DFT results

Zr2Sn in #129, Bi dopant on a Sn site, 1 out of 8; r²SCAN; DOS near E_F (about ±0.4 eV) 0.752 states/eV per atom
Ir4Rh6NiPt3 in #1; r²SCAN; average distance between Ni and its 12 nearest neighbours 2.680 Å
CuGeO3 (copper metagermanate) in #14, (010) surface plane, 13.5 Å thick film; HSE; VBM depth below vacuum 8.06 eV
InGaSeTe in P63mc; r²SCAN+rVV10 (remark: doubtful); effective mass of electrons 0.12 mₑ
WMoS2Se2 in #10, freestanding sheet, 1 ML; MS1 (remark: doubtful: it includes the strain energy of another functional's geometry); enthalpy of formation -0.67 eV atom⁻¹
NiBi2 in #205, (110) surface plane, 6.9 Å thick film; DFT-LDA; WF 4.38 eV
MgZn2O3 in P3m1, Ag substituting for Zn (site 4 of 4), 1 in 16; rev-vdW-DF2 (remark: doubtful: it includes the strain energy of another functional's geometry); substitution energy 3.90 eV
Pb3SSeTe in #11, I dopant on a Se site, 1 out of 4; HSE; calculated largest energy gap near the Fermi level 1.078 eV; calculated energy separation between the highest filled and lowest empty states 0.000 eV
PtSCl2 in #2; HSE; calculated energy band gap 2.97 eV
Na3NbSe4 in I-43m; PET-OMAD-S (machine-learned potential); enthalpy of formation -0.92 eV atom⁻¹
La2FeAlO6 in #12, N dopant on an O site (5-fold site), dopant: N, 16.7%; PBEsol+U; cell spin magnetic moment 4 μ_B; largest single-site spin moment (m_max) 3.541 μ_B
GaAl4B3N8 in Cm, neutral Al vacancy (site 3 of 4), 48-atom cell, from the pure elements; r²SCAN+D3(BJ)-ATM; formation energy 8.73 eV
Mg10LaPd2 in #2, neutral H at an interstitial site, supercell of 26 atoms; HSE; DOS near E_F (about ±0.4 eV) 0.404 states/eV per atom
Ba5SbP2 in #69, As dopant on a P site, 1 out of 8; HISS; DOS near E_F (about ±0.4 eV) 0.408 states/eV per atom
BaCaCuAl in R3m, neutral Ca-on-Ba antisite, 28-atom cell, from the pure elements; MACE-MPA-0 (machine-learned potential); formation energy -0.15 eV
RuRh3Al4 in #47, neutral missing Ru atom, 32-atom simulation cell, with respect to the elemental phases; MS0 (remark: doubtful: it includes the strain energy of another functional's geometry); formation energy 2.50 eV
HfTa2N in #129; r²SCAN; enthalpy of formation -0.91 eV atom⁻¹
Cs3BAs2 in #15; GGA-PBEsol; calculated energy band gap 1.61 eV [measured: Cs3BAs2 (monoclinic): band gap = 1.8 eV (single crystal)]
Cd2Hg8S5Se5 in #8, Cu dopant on a Hg site (site 8 of 8), 1 out of 16; r²SCAN; unit cell dimension a 30.53 Å; unit cell dimension b 4.226 Å; lattice parameter c 8.468 Å; doped-site bond distance d_avg, averaged over the 4 nearest neighbours 2.358 Å; relative variation of the volume per atom -2.063 %
MnZn2WO6 in #146, neutral F at an interstitial site, 40-atom simulation cell, with respect to the elemental phases; r²SCAN+rVV10 (remark: not the ground state; doubtful: it includes the strain energy of another functional's geometry); formation energy -1.49 eV
MgCdZn2Se4 in P3m1, neutral Zn interstitial, 32-atom cell, from the pure elements; optB88-vdW (remark: doubtful: it includes the strain energy of another functional's geometry); formation energy 1.90 eV
Mg6LaSc in #123, neutral missing Mg atom (next to 2 La, 10 Mg and 2 Sc), 32-atom simulation cell, with respect to the elemental phases; r²SCAN+D3(BJ); formation energy 1.18 eV
Hf6ZnSn2 in #189, (10-10) surface plane, 13.2 Å thick film; GGA-PBEsol; surface energy γ 1.97 J/m^2
BaGe3 in #139; HSE; DOS near E_F (about ±0.4 eV) 0.335 states/eV per atom
Mn2GaGe in #107, (110) surface plane, 7.7 Å thick film; SCAN+rVV10; WF 4.54 eV
Ti2C in I41/amd, Ru substituting for Ti, 1 in 16; PET-OMat-S (machine-learned potential); substitution energy 0.92 eV
Sc5P4Se in I4/m; r²SCAN; enthalpy of formation -1.78 eV atom⁻¹
BaLaTe2 in #160, neutral missing Ba atom, supercell of 28 atoms; r²SCAN; average displacement of first-nearest-neighbor atoms away from the defect site 0.038 Å; maximum displacement of a host atom from its unrelaxed position 0.149 Å
CaFeSn3 in #107; PBEsol+DMFT; largest persistent d-electron local moment in the paramagnet 0.731 μ_B; maximum equal-time d-shell moment 1.836 μ_B; m*/m_band 1.510
Cr2As in #129, (001) surface plane, 12.4 Å thick film; DFT-LDA; magnetic moment 0.39 Bohr magnetons per atom
BaSbSe2F in #14; rVV10 (remark: doubtful: differences from other cells or methods may come from unequal k-meshes, smearings or other settings); hole effective mass (harmonic mean over directions) 0.677 mₑ
Lu3Sc3In2O in Fmm2; MACE-MPA-0 (machine-learned potential); enthalpy of formation -0.91 eV atom⁻¹